{"compound": "Fe2AlSi(110)", "space_group": "#123", "system": "3.9 Å thick film", "method": "r2SCAN+SOC", "surface energy [J/m2]": 1.7}
{"compound": "ordered In0.2Al0.8P0.2As0.8(010)", "space_group": "#8", "system": "6.1 Å thick film", "method": "PET-OMAD-S+D3(BJ) (machine-learned potential)", "surface energy [J/m2]": 1.1}
{"compound": "YNiGe3(100)", "space_group": "#65", "system": "6.1 Å thick film", "method": "DFT-r2SCAN", "surface energy [J/m2]": 1.3}
{"compound": "SrLaIr2Ga2(11-20)", "space_group": "#164", "system": "4.3 Å thick film", "method": "HSEsol", "remark": "doubtful: it includes the strain energy of another functional's geometry", "surface energy [J/m2]": 1.0}
{"compound": "Ti3In3Al2(10-10)", "space_group": "#189", "system": "19.2 Å thick film", "method": "AM05", "remark": "doubtful: it includes the strain energy of another functional's geometry", "surface energy [J/m2]": 1.5}
{"compound": "In5N2PAs2(100)", "space_group": "#44", "system": "7.8 Å thick film", "method": "DFT-PBEsol", "surface energy [J/m2]": 0.6}
{"compound": "MnVSb2O8", "space_group": "Cmmm", "system": "(100) surface, 9.7 Å film", "method": "SOGGA", "remark": "doubtful: it includes the strain energy of another functional's geometry", "surface energy [J/m2]": 0.6}
{"compound": "Co3Ga2Al2(0001)", "space_group": "#166", "system": "6.4 Å thick film", "method": "DFT-PBEsol", "surface energy [J/m2]": 1.6}
{"compound": "SrCa2Pd2", "space_group": "P4/mbm", "system": "(100) surface, 15.8 Å film", "method": "DFT-r2SCAN", "surface energy [J/m2]": 0.7}
{"compound": "TaNbCo(110)", "space_group": "#69", "system": "4.3 Å thick film", "method": "MACE-MPA-0 (machine-learned potential)", "surface energy [J/m2]": 2.4}
{"compound": "Mg4AgGa5", "space_group": "P4/mmm", "system": "(110) surface, 4.2 Å film", "method": "r2SCAN+SOC", "remark": "doubtful: it includes the strain energy of another functional's geometry", "surface energy [J/m2]": 0.7}
{"compound": "PdIn2(111)", "space_group": "#225", "system": "11.0 Å thick film", "method": "HISS", "remark": "doubtful: it includes the strain energy of another functional's geometry", "surface energy [J/m2]": 0.9}
{"compound": "Mg2YPd4Al(11-20)", "space_group": "#166", "system": "9.0 Å thick film", "method": "HISS", "remark": "doubtful: it includes the strain energy of another functional's geometry", "surface energy [J/m2]": 1.1}
{"compound": "Ti2ZnO(001)", "space_group": "#63", "system": "10.3 Å thick film", "method": "DFT-HSE06", "remark": "doubtful: it includes the strain energy of another functional's geometry", "surface energy [J/m2]": 1.4}
{"compound": "Zr3CoSi2(001)", "space_group": "#62", "system": "10.3 Å thick film", "method": "DFT (LDA)", "remark": "doubtful: it includes the strain energy of another functional's geometry", "surface energy [J/m2]": 2.1}
{"compound": "YScAu2Ga2(11-20)", "space_group": "#164", "system": "4.4 Å thick film", "method": "optB88-vdW", "remark": "doubtful: it includes the strain energy of another functional's geometry", "surface energy [J/m2]": 1.4}